DFT results

Task: estimate the SevenNet-0 (machine-learned potential) result for a neutral Ge-on-Si antisite (site 1 of 2) in Sn3Ge3Si [Cm] (42-atom cell, from the pure elements).
Answer: ΔE<sub>f</sub> -0.17 eV

Task: estimate the DFT-PBEsol result for a neutral missing cadmium atom in Cd<sub>2</sub>SnO<sub>4</sub> [C2/m] (28-atom cell, from the pure elements).
Answer: ΔE<sub>f</sub> 4.88 eV

Task: estimate the DFT-HSE06 result for a neutral zinc-on-lanthanum antisite (17-fold site) in La<sub>3</sub>Au<sub>3</sub>Zn<sub>8</sub> [P-1] (28-atom cell, from the pure elements) (remark: doubtful: it includes the strain energy of another functional's geometry).
Answer: ΔE<sub>f</sub> 2.43 eV

Q: What does r2SCAN+SOC give for a neutral C interstitial in ZrV3Mo2N6 [P3m1] (48-atom cell, from the pure elements) (remark: doubtful: it includes the strain energy of another functional's geometry)?
A: The ΔE<sub>f</sub> is 4.68 eV.

Q: What does DFT-r2SCAN give for the neutral V_{B} defect in rhombohedral ZnB2CrO6 [R-3, rhombohedral] (relative to the pure elements, supercell of 40 atoms)?
A: The ΔE<sub>f</sub> is 6.53 eV.

Task: estimate the DFT-HSE06 result for a neutral missing bismuth atom in InSnBi [P3m1] (27-atom cell, from the pure elements) (remark: doubtful: it includes the strain energy of another functional's geometry).
Answer: ΔE<sub>f</sub> -0.23 eV

Q: What does DFT-PBEsol give for a neutral Cd vacancy (site 1 of 2) in Cd2Zn5S7 [R3m] (42-atom cell, from the pure elements)?
A: The ΔE<sub>f</sub> is 3.45 eV.

Q: What does r2SCAN+SOC give for a neutral Hf vacancy (site 1 of 4) in Hf4Nb2TiC7 [Imm2] (28-atom cell, from the pure elements) (remark: doubtful: it includes the strain energy of another functional's geometry)?
A: The ΔE<sub>f</sub> is 7.89 eV.

Q: What does PET-MAD-S 1.6 (machine-learned potential) give for the neutral carbon interstitial in Nb<sub>3</sub>W<sub>5</sub> [Im-3m] (32-atom cell, W-rich)?
A: The ΔE<sub>f</sub> is 0.15 eV.

Task: estimate the DFT (LDA) result for the neutral zirconium self-interstitial in Zr<sub>5</sub>Sb<sub>3</sub> [P6<sub>3</sub>/mcm] (32-atom cell, Zr-rich) (remark: doubtful: it includes the strain energy of another functional's geometry).
Answer: ΔE<sub>f</sub> 0.47 eV

Q: What does DFT-PBEsol give for a neutral missing oxygen atom (4-fold site) in Ba<sub>2</sub>LaZrO<sub>6</sub> [C2/m] (30-atom cell, from the pure elements)?
A: The ΔE<sub>f</sub> is -0.32 eV.

Task: estimate the r2SCAN+SOC result for a neutral copper-on-zirconium antisite in Zr<sub>2</sub>Cu<sub>2</sub>GeSiSb<sub>2</sub> [P-4m2] (32-atom cell, from the pure elements) (remark: doubtful: it includes the strain energy of another functional's geometry).
Answer: ΔE<sub>f</sub> 3.36 eV

Task: estimate the PET-MAD-S 1.6 (machine-learned potential) result for a neutral ruthenium-on-copper antisite in RuCuAl<sub>3</sub> [I4mm] (25-atom cell, from the pure elements).
Answer: ΔE<sub>f</sub> -1.79 eV

Task: estimate the DFT-HSE06 result for a neutral sodium-on-strontium antisite in NaSr<sub>2</sub>Ta<sub>3</sub>O<sub>9</sub> [P-3m1] (30-atom cell, from the pure elements) (remark: doubtful: it includes the strain energy of another functional's geometry).
Answer: ΔE<sub>f</sub> 0.89 eV

Task: estimate the r2SCAN+D3(BJ)-ATM result for the neutral zinc self-interstitial in MgZn<sub>3</sub>S<sub>2</sub>Se<sub>2</sub> [P3m1] (64-atom cell, from the pure elements).
Answer: ΔE<sub>f</sub> 2.92 eV

Task: estimate the N12 result for a neutral gold-on-arsenic antisite in Cs<sub>3</sub>K<sub>2</sub>AuAs<sub>2</sub> [R-3m] (32-atom cell, from the pure elements).
Answer: ΔE<sub>f</sub> 1.70 eV

Q: What does OFR2 give for a neutral La-on-In antisite (12-fold site) in LaCoIn5 [P4/mmm] (28-atom cell, from the pure elements) (remark: doubtful: it includes the strain energy of another functional's geometry)?
A: The ΔE<sub>f</sub> is 0.92 eV.

Task: estimate the DFT-PBEsol result for a neutral Y vacancy (5-fold site) in Y8CTe3S3 [R-3m] (30-atom cell, from the pure elements).
Answer: ΔE<sub>f</sub> 2.25 eV

Task: estimate the r2SCAN+rVV10 result for the neutral boron interstitial in SrNiGa<sub>3</sub> [I4mm] (25-atom cell, from the pure elements) (remark: doubtful: it includes the strain energy of another functional's geometry).
Answer: ΔE<sub>f</sub> 1.28 eV

Task: estimate the GAM result for a neutral P-on-Al antisite in Ba2AlSiP [P-1] (30-atom cell, from the pure elements) (remark: doubtful: it includes the strain energy of another functional's geometry).
Answer: ΔE<sub>f</sub> -1.00 eV

Q: What does GAM give for a neutral missing lead atom (site 3 of 7) in Pb<sub>7</sub>SSe<sub>4</sub>Te<sub>2</sub> [I4mm] (28-atom cell, from the pure elements) (remark: doubtful: it includes the strain energy of another functional's geometry)?
A: The ΔE<sub>f</sub> is 0.88 eV.

Q: What does DFT-PBEsol give for a neutral missing calcium atom in CaIr<sub>2</sub>Si [I4<sub>1</sub>/amd] (32-atom cell, from the pure elements)?
A: The ΔE<sub>f</sub> is 4.17 eV.

Q: What does DFT-HSE06 give for a neutral missing indium atom in InGa<sub>2</sub>AlSb<sub>4</sub> [I-4] (32-atom cell, from the pure elements) (remark: doubtful: it includes the strain energy of another functional's geometry)?
A: The ΔE<sub>f</sub> is 3.15 eV.

Q: What does vdW-DF-cx give for a neutral S vacancy (site 1 of 2) in NbMo3S2Se6 [P3m1] (36-atom cell, from the pure elements) (remark: doubtful: it includes the strain energy of another functional's geometry)?
A: The ΔE<sub>f</sub> is 4.06 eV.

Task: estimate the DFT-HSE06 result for a neutral missing bismuth atom in La<sub>2</sub>AgBi [P4/mmm] (32-atom cell, from the pure elements) (remark: doubtful: it includes the strain energy of another functional's geometry).
Answer: ΔE<sub>f</sub> 2.91 eV

Q: What does DFT-PBEsol give for a neutral missing nitrogen atom (site 1 of 2) in Sr<sub>3</sub>VN<sub>3</sub> [Cmcm] (28-atom cell, from the pure elements)?
A: The ΔE<sub>f</sub> is 3.85 eV.

Q: What does DFT-HSE06 give for a neutral missing oxygen atom (site 3 of 3) in CaSnAs<sub>2</sub>O<sub>8</sub> [C2/m] (48-atom cell, from the pure elements)?
A: The ΔE<sub>f</sub> is 3.10 eV.

Q: What does DFT-r2SCAN give for a neutral aluminum-on-zinc antisite in Ir<sub>2</sub>ZnAl [P4/mmm] (32-atom cell, from the pure elements)?
A: The ΔE<sub>f</sub> is -1.81 eV.

Q: What does PET-OMAD-S (machine-learned potential) give for a neutral missing barium atom in Ba<sub>2</sub>IrO<sub>6</sub> [Fm-3m] (72-atom cell, from the pure elements)?
A: The ΔE<sub>f</sub> is 8.27 eV.

Task: estimate the DFT-PBEsol result for a neutral Pd vacancy (site 4 of 4) in TaPd9Zn2 [P4/mmm] (48-atom cell, from the pure elements).
Answer: ΔE<sub>f</sub> 1.97 eV

Q: What does DFT-HSE06 give for a neutral missing phosphorus atom (site 1 of 6) in Nb<sub>4</sub>AsP<sub>3</sub> [Pm] (32-atom cell, from the pure elements) (remark: doubtful: it includes the strain energy of another functional's geometry)?
A: The ΔE<sub>f</sub> is 4.67 eV.

Q: What does DFT-r2SCAN give for a neutral missing iodine atom (next to 1 Ge) in Cs<sub>2</sub>GeI<sub>4</sub> [I4/mmm] (35-atom cell, from the pure elements) (remark: doubtful)?
A: The ΔE<sub>f</sub> is 2.33 eV.